[DFT-PBE] hexagonal LiAl2B6 (P6/mmm): calculated density = 2.76 g/cm3, energy relative to the most stable decomposition products = 21 meV/atom, cohesive energy (E_coh) = 5.25 eV per atom, electronic density of states at the Fermi level N(E_F) = 0.16 per eV per atom
[DFT-PBE] triclinic Er2CuGe4O12 (P-1) (remark: 4f levels left out): calculated E_g (direct) = 1.16 eV